DFT results

At the DFT-LDA level, Ca3SiO (Imma) (remark: doubtful: it includes the strain energy of another functional's geometry) shows a ΔEf of -1.75 eV per atom.